1. Ir(111) (clean surface), C atom (in C5H4; bonded to H and 2 C, and to Ir of the surface; C-C 1.42 to 1.48 Å, C-surface Ir 2.32 Å; one of 2 alike) of the adsorbed product of the step C5H5* → C5H4* + H* (earlier: Cp is adsorbed alone), at a coverage of 0.98/nm²: PBEsol ΔSCF on r2SCAN+rVV10 geometries (remark: not checked against measurements; the product may have lower forms) core-level C 1s binding-energy shift (relative to C bonded to H and 2 C in gaseous CpH, C-C 1.35 to 1.46 Å, after adding the adsorbate-free surface's work function) -0.45 eV
2. sublimation Fe2(C9H20N3)2(hmds)2(s) → Fe2(C9H20N3)2(hmds)2(g) (C9H20N3 has SMILES CCN(CC)C(=[N-])N(CC)CC), crystal of discrete molecules packed in P$\bar{1}$, 2 f.u. in the primitive cell: r2SCAN+rVV10//rev-vdW-DF2 (remark: the same calculation in rev-vdW-DF2 missed its lab check on differences between like compounds; the crystal's bond lengths may be wrong, to judge by measurements) static sublimation energy (no vibrations) 193.3 kJ/mol, sublimation enthalpy at 298 K (estimated as the static energy minus 2RT) 188.3 kJ/mol
3. HfSiO4 in I41/amd, La on Hf's site, charge +1, spin 1, about C1 symmetry, nucleus: O with 1 Si at 1.65 Å and 1 Hf at 2.09 Å, with the most spin, mean of 2 alike: HSE06 (remark: the defect's images may have set the spin's place) isotropic ¹⁷O hyperfine coupling a -28.1 MHz, axial ¹⁷O hyperfine coupling b (A∥ = a + 2b) -45.9 MHz, quadrupole coupling eQVzz/h of ¹⁷O -9.30 MHz, field-gradient asymmetry η 0.79, net spin on the atom (in its Voronoi cell) 0.561 electrons, net s spin on the atom (in its PAW sphere) 0.011 electrons
4. H interstitial near the amorphous HfO$_2$/amorphous Al$_2$O$_3$ interface, on the a-Al$_2$O$_3$ side, 1.9 Å from interface 1, bonds: 1 O at charge +1, 2 Al at charge -1, Fermi level at the valence band maximum of a-HfO$_2$, chemical potential from H$_2$ molecules: r2SCAN (remark: one site in one model; not checked against measurements) formation energy (charge +1) -2.72 eV
5. ordered Hf$_{0.5}$Zr$_{0.5}$O$_2$ in Pc, no. 7, Ga$_{Hf}$–F$_{O}$ pair, polar orthorhombic phase, Hf and Zr in alternate (001) planes, charge -1, spin 1/2, on the O site with 2 Hf and 1 Zr at a mean 2.11 Å, about C1 symmetry, nucleus: Zr with 7 O at 2.01 to 2.30 Å, 3.45 Å from the atom with the most spin: HSE06 (remark: this charge is never the stable one; the isotropic part is numerically unsure by about 3 MHz; the isotropic part lacks core polarization) isotropic ⁹¹Zr hyperfine coupling a -2.79 MHz
6. NbC in Fm$\bar{3}$m, no. 225, Ga$_{C}$ defect: r2SCAN (remark: not checked against measurements) solution energy (against bulk Ga and diamond) 3.73 eV
7. amorphous Zn2SiO4, reaction Si-O + H2 → Si-H + H-O of one molecule with one Si-O bond, at one 1.61 Å bond picked as typical, with the attacked Si bonded to 4 O, and the leaving O to 1 Si and 2 Zn at angles of 118° and 148° to the bond: PBE0-D3(BJ) on r2SCAN+rVV10 geometries (remark: a learned potential made the glass) theoretical gap of the cell at Γ (before the molecule comes) 4.85 eV, theoretical gap of the cell at Γ (with the molecule beside it, before it reacts) 4.89 eV
8. reaction Rh(EtCp)(chd)* → Rh(chd)* + (EtCp)* on Rh(111) precovered with 1.3 (EtCp) per nm², 1.57 nm² cell, chd: 1,3-cyclohexadiene: harmonic transition-state theory on rev-vdW-DF2 (remark: this method missed its lab check on clean surfaces' barriers; the path may rise further; any barrier to entering the layer is left out; only an estimate, as no saddle converged; may be too fast, as any rise to the separated fragments isn't counted) log10 of the reaction probability per collision from the gas (300 °C, if the layer doesn't block it) 0.0
9. Si, O$_{i}$–Te$_{Si}$ pair, charge +1, spin 1/2, about Cs symmetry, nucleus: Si with 3 Si at 2.32 to 2.35 Å and 1 Te at 2.68 Å, with the most spin, mean of 2 alike: r2SCAN on HSE06 geometries (remark: probably depends on the cell's size; the isotropic part lacks core polarization) isotropic ²⁹Si hyperfine coupling a -37.1 MHz, axial ²⁹Si hyperfine coupling b (A∥ = a + 2b) -14.0 MHz
10. aqueous conversion of [TeF3(OH)2]⁻ (distorted square pyramidal, singlet) to [TeOF3]⁻ (seesaw, singlet), any H2O consumed or released counted as liquid water: LC-ωPBE-D3(BJ)/SMD//B3LYP-D4 with no outer waters (remark: not checked against measurements) standard Gibbs energy change at 25 °C 1.0 kJ/mol
11. SiO$_2$ on the (0001) and (000-1) surfaces of 4H-SiC, C atom (bonded to 4 Si at 1.77 to 1.87 Å; 2.8 Å from the defect's centre; 1.6 Å into the 4H-SiC from the interface at the Si face (0001) of 4H-SiC) at interstitial H (charge +1; 1.1 Å into the amorphous SiO2 from the interface at the Si face (0001) of 4H-SiC) in a stack: r2SCAN ΔSCF on HSE06 geometries (remark: atoms' shifts narrowly missed their lab check; one small model of the interface) core-level C 1s binding-energy shift (relative to the mean line inside the 4H-SiC without the defect) 0.25 eV
12. α-cristobalite SiO2(101) with 4.9 single silanols per nm², band of the O-H stretch of OH bonded to Si (one mode per cell) at the reacting site before the step O-SiMe3* + GaMe3 → O-GaMe2* + SiMe4 (earlier: SiMe3(NMe2) binds at O-H and loses NMe2 as HNMe2), 1.6 nm² cell: PBEsol (remark: not checked against measurements) infrared intensity (per cell, field normal to the surface) 32 km/mol
13. bare TiSi$_2$ (001) substrate (C54 phase), surface Ti atom (bonded to H and 8 Si, and to Se of the adsorbate; level with the adsorbate-free surface's top heavy atom) beside reacted H2Se (split into HSe (on Si and Ti) and H (on Si and Ti)), at a coverage of 0.64/nm²: PBEsol ΔSCF on r2SCAN+rVV10 geometries (remark: its lab check passed, but had no case like this; the thin slab distorts; the surface is metastable, as it has a lower form; other products may be lower) core-level Ti 2p3/2 binding-energy shift (relative to the substrate's own line) 0.57 eV
14. TiN(111), with a full layer of NH in the places of the next N, surface N atom (bonded to H and 3 Ti, and to Zr of the adsorbate; 0.1 Å above the adsorbate-free surface's top heavy atom; one of 2 alike) beside the adsorbed product of the step N-H* + Zr(NMe2)4 → N-Zr(NMe2)3* + HNMe2, coverage 1.08 per nm²: r2SCAN+rVV10 (remark: an idealized termination; the product may have lower forms) bond length N-H 1.02 Å, shortest bond length N-Ti 2.06 Å, longest bond length N-Ti 2.14 Å, bond length N-Zr (to the adsorbate) 2.49 Å
15. GaP, Vac$_{Ga}$–O$_{P}$ pair, charge 0, spin 1, about C3v symmetry, nucleus: P with 4 Ga at 2.36 to 2.39 Å, 3.93 Å from the atom with the most spin, mean of 6 alike: r2SCAN on HSE06 geometries net spin on the atom (in its Voronoi cell) 0.041 electrons
16. reaction Ru(cymene)(tmm)* + O* → Ru(CH2C(CH)CH2)(cymene)* + OH* on Ru(0001) precovered with 5.0 O per nm², 1.59 nm² cell, cymene: p-cymene, tmm: trimethylenemethane: harmonic transition-state theory on r2SCAN+rVV10//rev-vdW-DF2 (remark: the same calculation in rev-vdW-DF2 missed its lab check on clean surfaces' barriers; may be too fast, as any rise to the separated fragments isn't counted) log10 of the forward rate constant in s⁻¹ (200 °C, per site at unit coverages) 5.2, log10 of the forward rate constant in s⁻¹ (300 °C, per site at unit coverages) 6.7, log10 of the forward rate constant in s⁻¹ (400 °C, per site at unit coverages) 7.7